{"formula": "In3Al2As5", "sg": "Imm2", "xc": "GGA-PBEsol", "mean electron mass [electron masses]": 0.04}
{"formula": "rhombohedral lithium tantalum niobium oxide (Li2TaNbO6)", "sg": "R3", "case": "under biaxial strain of +0.8% in the (0001) plane", "xc": "mBJ", "remark": "doubtful", "mean electron mass [electron masses]": 1.97}
{"formula": "chalcopyrite-type ZGP", "case": "+1% uniaxial strain parallel to [001]", "xc": "r2SCAN+D3(BJ)", "mean electron mass [electron masses]": 0.36}
{"formula": "moschelite (HgI)", "sg": "I4/mmm", "case": "-0.75% uniaxial strain along [100]", "xc": "BLYP+D3(BJ)", "remark": "doubtful: the gap is so narrow that the bands may be inverted", "mean electron mass [electron masses]": 0.13}
{"formula": "NaCl-type potassium bromide", "case": "at 2 GPa", "expt.": "KBr (Fm-3m) at ambient pressure: electron mass = 0.7 m_e (polaron, cyclotron resonance)", "xc": "PBE+D3(BJ)", "mean electron mass [electron masses]": 0.36}
{"formula": "SnSiO4", "sg": "P63mc", "xc": "GGA-PBE", "mean electron mass [electron masses]": 0.48}
{"formula": "tetragonal magnesium tin oxide (MgSnO2)", "sg": "P4mm", "xc": "LDA+U", "mean electron mass [electron masses]": 0.50}
{"formula": "tetragonal calcium tin titanium oxide (CaSnTi2O6)", "sg": "P4/mmm", "xc": "LDA", "remark": "doubtful", "mean electron mass [electron masses]": 0.60}
{"formula": "monoclinic HfGeSi4N8", "sg": "Pm", "case": "under biaxial strain of +1.2% in the (001) plane", "xc": "GGA-PBEsol", "mean electron mass [electron masses]": 0.78}
{"formula": "monoclinic W2Mo2S3Te5", "sg": "Pm", "xc": "optB88-vdW", "remark": "doubtful: the gap is so narrow that the bands may be inverted", "mean electron mass [electron masses]": 0.56}
{"formula": "Sc3AlN4", "sg": "P-6m2", "xc": "GGA-PBEsol", "mean electron mass [electron masses]": 0.45}
{"formula": "hexagonal AlBNAs", "sg": "P-6m2", "xc": "SCAN", "mean electron mass [electron masses]": 0.26}
{"formula": "monoclinic magnesium zinc oxide (MgZnO2)", "sg": "Cm", "case": "+1.5% uniaxial strain parallel to [001]", "xc": "GGA-PBE", "mean electron mass [electron masses]": 0.26}
{"formula": "orthorhombic GeSi3O8", "sg": "Immm", "case": "under biaxial strain of -1.5% in the (010) plane", "xc": "optB88-vdW", "mean electron mass [electron masses]": 0.45}
{"formula": "rhombohedral gallium aluminum oxide (Ga3AlO6)", "sg": "R3", "case": "under biaxial strain of +3% in the (0001) plane", "xc": "GGA-PBE", "mean electron mass [electron masses]": 0.23}
{"formula": "CdMnS2", "sg": "Cm", "case": "+2.4% uniaxial strain along [100]", "xc": "r²SCAN", "mean electron mass [electron masses]": 0.22}
{"formula": "monoclinic magnesium zinc oxide (MgZn7O8)", "sg": "Pm", "case": "+1.6% uniaxial strain parallel to [010]", "xc": "r2SCAN+D3(BJ)", "mean electron mass [electron masses]": 0.21}
{"formula": "monoclinic Mg2GeSiN4", "sg": "P2_1", "case": "+1% (010) biaxial strain, out-of-plane dimension fixed", "xc": "PBE+D3", "mean electron mass [electron masses]": 0.29}
{"formula": "orthorhombic yttrium scandium indium nitride (YSc2In2N5)", "sg": "Imm2", "case": "+1% uniaxial strain parallel to [100]", "xc": "r²SCAN", "mean electron mass [electron masses]": 0.32}
{"formula": "trigonal WMoS2Se2", "sg": "P3m1", "case": "at 1 GPa", "xc": "GGA-PBE", "mean electron mass [electron masses]": 0.52}
{"formula": "monoclinic Ge2O3", "sg": "P2_1/c", "xc": "LAK", "mean electron mass [electron masses]": 0.94}
{"formula": "tetragonal Ga2AlP2Sb", "sg": "I-4m2", "xc": "PBE+D3(BJ)+SOC", "mean electron mass [electron masses]": 0.08}
{"formula": "tetragonal PbGeO2", "sg": "P4/nmm", "xc": "rev-vdW-DF2", "mean electron mass [electron masses]": 0.37}
{"formula": "monoclinic scandium tantalum niobium oxide (Sc2TaNbO8)", "sg": "P2", "xc": "GGA-PBEsol", "mean electron mass [electron masses]": 1.96}
{"formula": "tetragonal yttrium scandium gallium nitride (YSc2GaN4)", "sg": "P4/mmm", "case": "under biaxial strain of +1.5% in the (001) plane", "xc": "GGA-PBE", "mean electron mass [electron masses]": 0.25}
{"formula": "indium aluminum oxide (InAlO3)", "case": "two-dimensional structure", "xc": "PBEsol+SOC", "mean electron mass [electron masses]": 0.48}
{"formula": "monoclinic zirconium(IV) chloride (ZrCl4)", "sg": "P2/c", "case": "-1.5% uniaxial strain parallel to [010]", "xc": "PBE+D3(BJ)", "remark": "doubtful", "mean electron mass [electron masses]": 3.15}
{"formula": "trigonal GaBN2", "sg": "P3m1", "xc": "LDA", "mean electron mass [electron masses]": 0.40}
{"formula": "monoclinic scandium aluminum nitride (Sc2AlN3)", "sg": "C2/m", "xc": "GGA-PBE", "remark": "doubtful", "mean electron mass [electron masses]": 0.31}
{"formula": "α-LiH2N", "sg": "I-4", "case": "-4.5% (110) biaxial strain, out-of-plane dimension fixed", "xc": "GGA-PBEsol", "mean electron mass [electron masses]": 0.56}
{"formula": "monoclinic calcium indium oxide (Ca2In2O5)", "sg": "C2/c", "xc": "GGA-PBEsol", "mean electron mass [electron masses]": 0.22}
{"formula": "tetragonal zinc tin oxide (ZnSnO2)", "sg": "P4mm", "xc": "PBE+D3(BJ)", "remark": "doubtful", "mean electron mass [electron masses]": 0.32}